We ran GFN1-xTB (tight binding) on Ga4Al4P7Sb [Pm] and found that its bulk modulus B is 68 GPa.
Experimentally, PbTe (Fm-3m) has a bulk modulus of 39.8 GPa. We ran MS2 on rock salt PbTe [Fm-3m, no. 225] and found that its bulk modulus B is 45 GPa.
When InBNP [P-6m2, no. 187] is calculated with PBE+D3, the bulk modulus B is 64 GPa.
When PbSi11 [P3m1, no. 156] is calculated with SevenNet-l3i5 (machine-learned potential), the bulk modulus B is 71 GPa.
When ordered Ta0.5Nb0.5P [Cm, no. 8] is calculated with PET-OMat-S (machine-learned potential), the bulk modulus B is 195 GPa.
We ran MACE-MPA-0 (machine-learned potential) on KYHf2O6 [P4/mmm, no. 123] and found that its bulk modulus B is 167 GPa.
We ran PET-OMat-S (machine-learned potential) on Au3CuSn4 [P2/m, no. 10] and found that its bulk modulus B is 71 GPa.
When KMoS2 [P-1, no. 2] is calculated with SevenNet-l3i5 (machine-learned potential) (remark: doubtful), the bulk modulus B is 79 GPa.
We ran MACE-MPA-0 (machine-learned potential) on cubic SrNbO3 and found that its bulk modulus B is 172 GPa.
When ScAlP2 [P3m1, no. 156] is calculated with GGA-PBEsol, the bulk modulus B is 73 GPa.
When AlGa2N3 [Imm2, no. 44] is calculated with MACE-MPA-0+D3(BJ) (machine-learned potential), the bulk modulus B is 171 GPa.
When InBiTe [P3m1] is calculated with PET-OMAD-S (machine-learned potential), the bulk modulus B is 41 GPa.